Task: estimate the PET-MAD result for the (11-21) face of RuTiP (space group P-62m, hexagonal).
Answer: MLIP transition-state energy for N2 dissociation on MLIP-relaxed structures 0.13 eV, ΔE_ads of undissociated N2 (relaxed and computed with an ML potential) -0.59 eV and MLIP energy of adjacent coadsorbed N2 fragments (MLIP-relaxed structures) -1.53 eV

Q: What does PET-MAD give for the (0001) surface of CaNi3 (space group R-3m)?
A: The MLIP transition-state energy for N2 dissociation on MLIP-relaxed structures is -0.36 eV, the ΔE_ads of undissociated N2 (relaxed and computed with an ML potential) is -1.50 eV and the MLIP energy of adjacent coadsorbed N2 fragments (MLIP-relaxed structures) is -0.54 eV.

Q: What does PET-MAD give for the (201) surface of La2Pd2Pb (space group P4/mbm)?
A: The MLIP transition-state energy for N2 dissociation on MLIP-relaxed structures is 0.50 eV, the ΔE_ads of undissociated N2 (relaxed and computed with an ML potential) is -0.50 eV and the MLIP energy of adjacent coadsorbed N2 fragments (MLIP-relaxed structures) is -0.25 eV.

Q: What does PET-MAD give for the (0 0 1) face of ThCr2Si2-type Ir2NdSi2?
A: The MLIP transition-state energy for N2 dissociation on MLIP-relaxed structures is -0.69 eV, the ΔE_ads of undissociated N2 (relaxed and computed with an ML potential) is -1.76 eV and the MLIP energy of adjacent coadsorbed N2 fragments (MLIP-relaxed structures) is -4.34 eV.

Q: What does PET-MAD give for the (20-21) face of Rh3Tc3CaP4 (space group P-6m2, hexagonal)?
A: The MLIP transition-state energy for N2 dissociation on MLIP-relaxed structures is 0.47 eV, the ΔE_ads of undissociated N2 (relaxed and computed with an ML potential) is -1.40 eV and the MLIP energy of adjacent coadsorbed N2 fragments (MLIP-relaxed structures) is -1.30 eV.